r²SCAN predicts that Ti<sub>2</sub>AgCu [P4mm, tetragonal] (shear strain of +2.25% between the [001] and [100] directions) has a calculated band gap of 0.00 eV.
PBEsol gives HfZrTi<sub>2</sub>Se<sub>8</sub> [C222, orthorhombic] (-2.25% (010) biaxial strain, out-of-plane dimension fixed) a calculated band gap of 0.00 eV.
PBEsol gives NbZrGe<sub>2</sub>O<sub>8</sub> [P-4m2, tetragonal] (under 6 GPa pressure) (remark: doubtful) a density of states within about 0.4 eV of the Fermi level of 0.177 states/eV per atom.
PET-OMat-S (machine-learned potential) gives GaY<sub>2</sub>BBi<sub>4</sub> [P3m1, trigonal] a volume of 34.5 Å³ per atom.
r²SCAN predicts that ordered Ta<sub>0.5</sub>Nb<sub>0.5</sub>P [P4/mmm, tetragonal] has a volume of 16.1 Å³ per atom.
PET-OMat-S (machine-learned potential) predicts that Mg<sub>2</sub>TlIn [F-43m, cubic] has an elastic constant C11 of 25.23 GPa, an elastic constant C12 of 31.15 GPa and an elastic constant C44 of 9.09 GPa.
PBE gives VNb<sub>2</sub>TaO<sub>8</sub> [P2/m, monoclinic] a lattice constant a of 4.843 Å, a lattice constant c of 9.709 Å, a density of 6.509 g/cm³, a mean distance to the nearest neighbour of 1.977 Å and a β of the conventional cell of 90.22 °.
PBE predicts that Mg2SnO4 [Pbam] has a lattice constant a of 5.209 Å, a lattice constant b of 9.943 Å, a lattice constant c of 3.108 Å, a density of 4.772 g/cm³ and a mean distance to the nearest neighbour of 2.051 Å. When Mg2SnO4 (Fd-3m) is measured, the density is 4.74 g/cm³.
r2SCAN+D3(BJ) predicts that zinc germanium nitride [P-6m2, hexagonal] (under 4 GPa pressure) has a density of states within about 0.2 eV of the Fermi level of 0.307 states/eV per atom.
PBEsol gives Si5C4Ge [Imm2] (-3% uniaxial strain along [010], other dimensions held) a density of states within about 0.2 eV of the Fermi level of 0.088 states/eV per atom, an energy relative to the unstrained cell of 12.52 meV/atom and a uniaxial stress, positive in tension of -11.17 GPa.
LAK predicts that MgZn<sub>2</sub>Te<sub>3</sub> [Imm2, orthorhombic] (remark: doubtful: it includes the strain energy of another functional's geometry) has a formation energy of -0.70 eV per atom.
SevenNet-l3i5 (machine-learned potential) gives SrRuS<sub>3</sub> [Pm-3m, cubic] a volume of 21.7 Å³ per atom.
PBE predicts that PbSi<sub>2</sub> [C2/m, monoclinic] (lattice parameters set to SnSi<sub>2</sub> values) has a mean distance to the nearest neighbour of 2.423 Å and a mean distance from the Pb site to its 4 nearest neighbours of 2.709 Å.
r²SCAN predicts that Pb<sub>2</sub>SnTiO<sub>6</sub> [Pm, monoclinic] has a hole mass (harmonic mean over directions) of 0.640 m_e.
PBEsol predicts that Bi<sub>2</sub>Al<sub>4</sub>O<sub>9</sub> [Pbam, orthorhombic] (+2% (001) biaxial strain, out-of-plane dimension fixed) (remark: doubtful) has an energy relative to the unstrained cell of 6.920 meV/atom.
PBEsol predicts that LiAgTa<sub>2</sub>O<sub>6</sub> [R32, rhombohedral] ((0001) in-plane biaxial strain of -1.5%) has a strain normal to the (0001) plane of 1.414 %.